* bare silicon (001) wafer surface, 2×1 reconstructed, reaction NH3(g) → NH2* + H* (dissociative adsorption) at the two atoms of one dimer (bare Si and bare Si), 2.36 nm² slab cell: r²SCAN+rVV10 N-Si bond length of the newly formed bond in the product 1.72 Å, H-Si bond length of the newly formed bond in the product 1.49 Å
* wurtzite GaN with Gd on 50% of the cation sites, stress-free, one quasi-random Ga24Gd24N48 cell, uniform polarization reversal through the layered hexagonal structure: HSE06 on r²SCAN+rVV10 geometries (remark: 4f levels left out) calculated band gap (at the transition state) 2.05 eV